First-principles data

With PET-OMat-S (machine-learned potential), we obtain for CdAg6Cl8 [Fm-3m] (remark: without LO-TO splitting) a highest phonon wavenumber at q = 0 (without LO–TO splitting) of 207 cm-1.
With SevenNet-l3i5 (machine-learned potential), we obtain for Ag1 Al2 Co1 [P4/mmm] (remark: without LO-TO splitting) a highest phonon wavenumber at q = 0 (without LO–TO splitting) of 342 cm-1.
With SevenNet-l3i5 (machine-learned potential), we obtain for VFeSb [F-43m] (remark: without LO-TO splitting) a highest phonon wavenumber at q = 0 (without LO–TO splitting) of 248 cm-1.
With PET-OMat-S (machine-learned potential), we obtain for Ge1 O4 Si1 [Cmmm] (biaxially strained by -1% in the (001) plane) (remark: without LO-TO splitting) a highest phonon wavenumber at q = 0 (without LO–TO splitting) of 857 cm-1.
With PET-OMAD-S (machine-learned potential), we obtain for NbWO5 [I4mm] (remark: without LO-TO splitting) a highest phonon wavenumber at q = 0 (without LO–TO splitting) of 965 cm-1.
With SevenNet-0 (machine-learned potential), we obtain for Zr3Au4 [R-3] (remark: without LO-TO splitting) a highest phonon wavenumber at q = 0 (without LO–TO splitting) of 156 cm-1.
With MACE-MPA-0+D3(BJ) (machine-learned potential), we obtain for MgSiAs2O8 [Amm2] (remark: without LO-TO splitting) a highest phonon wavenumber at q = 0 (without LO–TO splitting) of 966 cm-1.
Calculations on rock-salt TlBr [Fm-3m] with PBEsol (remark: without LO-TO splitting) yield a highest phonon wavenumber at q = 0 (without LO–TO splitting) of 59 cm-1. Experimentally, TlBr (Pm-3m) has a zone-centre TO phonon of 43 cm⁻¹ (table mostly at 300 K).